amorphous indium aluminum zinc oxide (In:Al:Zn = 3:1:2 in atomic ratio) with interstitial hydrogen by HSE06 (relaxed in HSE06) (remark: a learned potential made the glass; not checked against measurements; some of its traps are shallow in r2SCAN, and may ionise in a larger cell) → between-site standard deviation of E<sub>OH</sub> − E<sub>hydride</sub> (charge state -1, OH adjacent to two trapped electrons) 0.33 eV
amorphous indium silicon zinc oxide (In:Si:Zn = 3:1:2 in atomic ratio) with interstitial hydrogen by HSE06 (relaxed in HSE06) (remark: a learned potential made the glass; not checked against measurements; some of its traps are shallow in r2SCAN, and may ionise in a larger cell) → between-site standard deviation of E<sub>OH</sub> − E<sub>hydride</sub> (charge state -1, OH adjacent to two trapped electrons) 0.36 eV
interstitial H in amorphous In-Nb oxide (In:Nb = 5:1) by r2SCAN (remark: a learned potential made the glass; not checked against measurements; some of its traps are shallow in r2SCAN, and may ionise in a larger cell) → between-site standard deviation of E<sub>OH</sub> − E<sub>hydride</sub> (charge state -1, OH adjacent to two trapped electrons) 0.34 eV
H_i defect in amorphous In-Si oxide, cation ratio In:Si = 5:1 by r2SCAN (remark: a learned potential made the glass; not checked against measurements; some of its traps are shallow in r2SCAN, and may ionise in a larger cell) → between-site standard deviation of E<sub>OH</sub> − E<sub>hydride</sub> (charge state -1, OH adjacent to two trapped electrons) 0.40 eV